First-principles data

Compound; Space group; System; Theory; Result
P21/c HfO2 co-doped with 6.25% Ta on the cation sublattice and 3.12% N on the anion sublattice; -; fully relaxed, single Hf30Ta2O62N2 SQS; r2SCAN+rVV10; "mean Bader net atomic charge on tantalum 2.95 e; mean Bader net atomic charge on hafnium 2.72 e; mean Bader net atomic charge on oxygen -1.35 e; mean Bader net atomic charge on nitrogen -1.68 e"
TaB2 (tantalum diboride); P6/mmm; -; DFT (r2SCAN); "⟨q_Bader⟩ (Ta) 1.48 e; ⟨q_Bader⟩ (B) -0.74 e"
TaSi2 (tantalum disilicide); P6222; -; DFT (r2SCAN); "⟨q_Bader⟩ (Ta) 0.93 e; ⟨q_Bader⟩ (Si) -0.47 e"
P21/c HfO2 co-doped with 3.12% Ta on the cation sublattice and 1.56% N on the anion sublattice; -; fully relaxed, single Hf31TaO63N SQS; r2SCAN+rVV10; "mean Bader net atomic charge on tantalum 2.95 e; mean Bader net atomic charge on hafnium 2.72 e; mean Bader net atomic charge on oxygen -1.36 e; mean Bader net atomic charge on nitrogen -1.68 e"
P21/c Hf0.5Zr0.5O2 co-doped with 3.12% Ta on the cation sublattice and 1.56% N on the anion sublattice; -; fully relaxed, single Zr16Hf15TaO63N SQS; r2SCAN+rVV10; "mean Bader net atomic charge on tantalum 2.96 e; mean Bader net atomic charge on hafnium 2.72 e; mean Bader net atomic charge on zirconium 2.68 e; mean Bader net atomic charge on oxygen -1.35 e; mean Bader net atomic charge on nitrogen -1.67 e"